Computed values

Formula, Case, Method, Remark, Result
"InGaZnO4 (amorphous, low density, 5.24 g/cm³)", "O atom (bonded to 2 In and 1 Ga; 2.95 Å from the defect) at interstitial H (charge -1; as a hydroxyl; nearest metals In at 2.6 Å, In at 2.6 Å, Ga at 2.7 Å, Ga at 2.8 Å and In at 2.8 Å)", LAK on r²SCAN geometries, "such values missed their lab check; a learned potential made the glass; metals trap two of the electrons, and in HSE06 such forms are almost never as stable as charge +1", quadrupole coupling C_Q of ¹⁷O 3.26 MHz
amorphous In-Ga-Zn oxide (In:Ga:Zn = 1:1:2), "O atom (bonded to 2 Ga and 1 Zn; 2.93 Å from the defect) at an O vacancy (charge 0; the missing O was bonded to 2 Ga and 1 Zn; nearest metals Ga at 1.5 Å, Ga at 1.8 Å, Ga at 3.2 Å, Zn at 3.3 Å and Zn at 3.4 Å)", r²SCAN, such values missed their lab check; a learned potential made the glass; includes a lasting rearrangement of the glass, quadrupole coupling C_Q of ¹⁷O -5.80 MHz; field-gradient asymmetry η 0.81
"amorphous multicomponent oxide with In, Ga and Zn cations in a mole ratio of 5:1:6", "O atom (bonded to 2 In and 2 Zn; 2.86 Å from the defect) at interstitial H (charge -1; as a hydroxyl; nearest metals In at 2.2 Å, Zn at 2.4 Å, Zn at 2.5 Å, In at 2.5 Å and In at 2.9 Å)", r²SCAN, "such values missed their lab check; a learned potential made the glass; metals trap two of the electrons, and in HSE06 such forms are almost never as stable as charge +1; includes a lasting rearrangement of the glass", quadrupole coupling C_Q of ¹⁷O 4.45 MHz; field-gradient asymmetry η 0.84
non-crystalline In-Ga oxide of metal composition In:Ga = 3:1, "O atom (bonded to 3 In and 1 Ga; 3.47 Å from the defect) at interstitial H (charge +1; as a hydroxyl; nearest metals Ga at 2.5 Å, In at 2.7 Å, Ga at 2.9 Å, Ga at 3.2 Å and In at 3.2 Å)", r²SCAN, "such values missed their lab check; a learned potential made the glass; the sign means little, as η is near 1", quadrupole coupling C_Q of ¹⁷O -2.20 MHz; field-gradient asymmetry η 0.95